Ir_4/m-WO₃(001) (clean surface), lowest form found, unreacted with the surface by rev-vdW-DF2 (remark: the same calculation in r2SCAN+rVV10 missed its lab check) => E_form per atom (vs. bulk metal) 2.45 eV, energy released per atom on forming the adsorbed cluster from free gas-phase atoms (positive if exothermic) 5.26 eV, reaction energy for dissociation into adsorbed fragments of 2 and 2 atoms 3.46 eV
4-atom Ti cluster on β-Si₃N₄(101̄0) with 4.5 NH₂ and 4.5 NH per nm², lowest form found, unreacted with the surface by rev-vdW-DF2 (remark: the same calculation in r2SCAN+rVV10 missed its lab check; rests on an intact structure that is metastable against reacting with the surface) => E_form per atom (vs. bulk metal) 2.02 eV, energy released per atom on forming the adsorbed cluster from free gas-phase atoms (positive if exothermic) 3.36 eV, reaction energy for dissociation into adsorbed fragments of 2 and 2 atoms 3.37 eV
5-atom Co nanocluster on the CH₃-capped Si(111) surface, one CH₃ per top Si atom, lowest form found, unreacted with the surface by r2SCAN+rVV10 (remark: this method missed its lab check; may include a change of the surface itself; an atom lies within the surface; the lowest form lies wholly beneath the top layer; the reference is hcp Co, though this method puts fcc lower) => E_form per atom (vs. bulk metal) 0.96 eV
supported Nb3 cluster on low-cristobalite SiO₂(101) covered with OSiMe3 at 2.4 groups/nm² and OH at 2.4 groups/nm², lowest form found, unreacted with the surface by DFT (PBEsol) (remark: the same calculation in r2SCAN+rVV10 missed its lab check; may include a change of the surface itself; an atom lies within the surface; rests on an intact structure that is metastable against reacting with the surface; a cluster reacted with the surface in this method; the heaped form may be barely stable, or a saddle) => E_form per atom (vs. bulk metal) 3.68 eV
Zn_2 cluster on the clean InP(110) surface, lowest form found, unreacted with the surface by r2SCAN+rVV10 (remark: this method missed its lab check) => E_form per atom (vs. bulk metal) 0.65 eV, energy released per atom on forming the adsorbed cluster from free gas-phase atoms (positive if exothermic) 1.03 eV
W_3 cluster on the clean IrO₂(110) surface, lowest form found, unreacted with the surface by DFT (PBEsol) (remark: the same calculation in r2SCAN+rVV10 missed its lab check; may include a change of the surface itself; rests on an intact structure that is metastable against reacting with the surface; the thin slab distorts) => E_form per atom (vs. bulk metal) 1.45 eV, energy released per atom on forming the adsorbed cluster from free gas-phase atoms (positive if exothermic) 7.69 eV
Co_6 cluster on monolayer MoTe₂, lowest form found, unreacted with the surface by r2SCAN+rVV10 (remark: this method missed its lab check; an atom lies within the surface; a larger cell may hold a lower, longer shape; rests on an intact structure that is metastable against reacting with the surface; the reference is hcp Co, though this method puts fcc lower) => E_form per atom (vs. bulk metal) 1.96 eV
a 3-atom Pd cluster on Pt(111), lowest form found, unreacted with the surface by r2SCAN+rVV10 (remark: this method missed its lab check; the program warned about an electronic state; this method wrongly makes the bulk metal magnetic) => E_form per atom (vs. bulk metal) 0.51 eV